TiNiGeSi [Pm], +3% uniaxial strain along [100] by TPSS -> density of electronic states g(E) within roughly 0.2 eV on either side of the Fermi level 0.565 states/eV per atom